According to r2SCAN, C2In2TiV3 (space group No. 156) has a N(E) within ~0.2 eV of EF of 0.606 states/eV per atom.

According to r2SCAN+D3(BJ), Bi4SeSTe4 (space group C2/m) (C2/m order with 67% unlike pairs) has a cell volume per atom of 32.6 Å^3/atom.

At the r2SCAN level, Mo4SiGe (space group Pmc21) shows a cell volume per atom of 14.9 Å^3/atom.

At the HSE06 level, CFe6Si2 (space group No. 189) (FM state) shows a formation enthalpy of 0.04 eV/atom.

According to PBEsol, Al2Ba2InS8V (space group No. 111) (at the lattice parameters of Sr2VInAl2S8) has a net magnetization of 0.14 Bohr magnetons per atom.

At the PET-MAD-S 1.6 (machine-learned potential) level, F5PtRb2 (space group No. 123) shows an elastic constant C44 of 7.80 GPa, a Voigt-Reuss-Hill Poisson ratio ν_VRH of 0.284, a polycrystalline P-wave velocity of 3.044 km/s, a transverse sound velocity vt of the polycrystalline aggregate of 1.671 km/s and a Debye characteristic temperature from elastic data of 205.8 K.

At the HSE06 level, InN2Zr (space group No. 227) shows a N(E) within ~0.4 eV of EF of 0.296 states/eV per atom.

According to r2SCAN, Al2SSe2 (space group Cc) (+0.5% uniaxial strain along [001]) has a conduction-band effective mass of 0.27 mₑ.

At the MACE-MPA-0 (machine-learned potential) level, Cs3O4Ta (space group No. 121) shows an elastic constant C44 of 7.31 GPa, a Voigt-Reuss-Hill Poisson ratio ν_VRH of 0.384, a polycrystalline P-wave velocity of 2.654 km/s, a transverse sound velocity vt of the polycrystalline aggregate of 1.152 km/s and a Debye characteristic temperature from elastic data of 127.5 K.

According to r2SCAN+rVV10, CrP2Se6 (space group R3) (+1.5% biaxial strain in the (0001) plane) has a lattice parameter a of 6.250 Å, a lattice parameter c of 19.82 Å, a calculated density of 4.366 g/cc, an average nearest-neighbour interatomic distance of 2.238 Å, a minimum distance from P to its nearest neighbors of 2.183 Å and a largest P–ligand distance in the first coordination shell of 2.209 Å.

According to HSE06, CdMg2S2Te (space group No. 36) (biaxially strained by +4.5% in the (001) plane, cell otherwise fixed) has a computed energy gap of 2.64 eV.

At the r2SCAN level, MnNiPt6V (space group No. 42) (remark: doubtful) shows a computed energy gap of 0.00 eV.

According to AM05, Ag2O4SiZn (space group No. 82) has a formation enthalpy of -1.44 eV/atom.

At the r2SCAN level, In5N2P3 (space group No. 44) shows a formation enthalpy of -0.16 eV/atom.

At the HSEsol level, Gd2AgPtAl8Ge4 (space group C2/m) shows a N(E) within ~0.4 eV of EF of 0.173 states/eV per atom, a near-EF spin polarization of 8.29 % and a largest local spin magnetic moment μ_spin of 7.105 μB.

At the AM05 level, wolframite-type nickel(II) molybdate (space group No. 13) (remark: doubtful: it includes the strain energy of another functional's geometry) shows a formation enthalpy of -1.54 eV/atom. In experiments on NiMoO4 (C2/m), the formation enthalpy is -251.3 kcal/mol (298 K).

At the SevenNet-0 (machine-learned potential) level, Sc4As2Se3 (space group C2/m) (remark: without LO-TO splitting) shows a maximum zone-center phonon frequency (no LO-TO splitting) of 259 cm-1.

According to r2SCAN, Co3Pd2 (space group No. 166) (FM state) has a net magnetization of 1.27 Bohr magnetons per atom.

At the MS-PBEl level, ordered Ba0.5Sr0.5InP (space group No. 164) (at the lattice parameters of BaSrAg2P2) shows a N(E) within ~0.2 eV of EF of 0.189 states/eV per atom.

According to PBEsol, Ti2HfVN4 (space group R3m) has a cell volume per atom of 9.6 Å^3/atom.

According to r2SCAN, ZrTi3Ge2 (space group Fmm2) has a N(E) within ~0.2 eV of EF of 0.486 states/eV per atom.

According to PBEsol, Ti3InN2 (space group P63/mmc) (at 16 GPa) has a cell volume per atom of 11.5 Å^3/atom.

At the PBEsol level, AuMo2 (space group No. 139) (at 10 GPa) shows a N(E) within ~0.2 eV of EF of 0.714 states/eV per atom and a Fermi velocity averaged over the Fermi surface of 5.674 10⁵ m/s.

At the rev-vdW-DF2 level, CoAlCl6 (space group C2/c) shows a cell volume per atom of 20.9 Å^3/atom.